Simulation summary

Within PET-OMat-S (machine-learned potential), Hf₆VCrMn₈ [I4/mmm, no. 139] is found to have a stiffness matrix element C44 of 43.73 GPa, a ν (Hill average) of 0.301, a longitudinal acoustic velocity (polycrystalline average) of 4.255 km s⁻¹, a vt (polycrystal) of 2.268 km s⁻¹ and a Debye temperature from elastic constants of 306.6 K.
Mn2Ni3Au3 [Pmmm] was studied in MACE-MPA-0 (machine-learned potential), where its volume per atom equals 14.4 Å3/atom.
Within r²SCAN, CsRbNa₂Cd₂O₄ [C2, no. 5] (under biaxial strain of -2.4% in the (001) plane) is found to have a CBM effective mass of 0.34 m_e.
C6H2Cl2O4 [P21/c] (at 3 GPa) was studied in r²SCAN+D3(BJ), where its hole eff. mass (directional harmonic avg.) equals 2.314 m_e.
Within GGA-PBEsol, V₃Fe₄ [I4/mmm, no. 139] ((001) in-plane biaxial strain of +2%, no out-of-plane cell relaxation) (remark: doubtful) is found to have a net spin moment of 0.89 μB/atom.
Within r²SCAN, LiSc₂RuO₆ [C2/m, no. 12] (remark: doubtful: it includes the strain energy of another functional's geometry) is found to have a ΔHf of -2.59 eV per atom.
Ag₃NbS₃Se [R3m, no. 160] was studied in GGA-PBEsol, where its stiffness matrix element C13 equals 22.43 GPa, its stiffness matrix element C33 equals 38.88 GPa, its stiffness matrix element C44 equals 20.37 GPa, its ν (Hill average) equals 0.289, its longitudinal acoustic velocity (polycrystalline average) equals 3.218 km s⁻¹ and its vt (polycrystal) equals 1.753 km s⁻¹.
C₆H₅PO₃ [P2₁/m, no. 11] (1 GPa) was studied in LDA, where its theoretical band gap equals 2.46 eV.
Ag₂TeCl₆ [R3̄, no. 148] (under biaxial strain of -1% in the (112̄0) plane) was studied in vdW-DF-C09, where its theoretical band gap equals 2.36 eV.
Mn₂Fe₅Ni₃ [P2/m, no. 10] was studied in MACE-MPA-0 (machine-learned potential), where its volume per atom equals 11.3 Å3/atom.
MnPtRh2 [P4/mmm] (at 2.5 GPa) was studied in LDA+SOC, where its density of states within about 0.2 eV of the Fermi energy equals 1.250 states/eV per atom, its maximum spin magnetic moment on a single atom equals 2.915 μ_B and its maximum magnitude of the site-projected orbital moment equals 0.062 μ_B.
C₄Cl₃CoO₄Ge [R3, no. 146] (0.5 GPa) was studied in r²SCAN+D3(BJ), where its lattice constant a equals 9.688 Å, its c-axis lattice parameter equals 8.754 Å, its density equals 2.450 g/cm³, its average nearest-neighbour interatomic distance equals 1.500 Å, its minimum distance from Cl to its nearest neighbors equals 2.157 Å and its longest Cl–neighbour distance in the first coordination sphere equals 2.157 Å.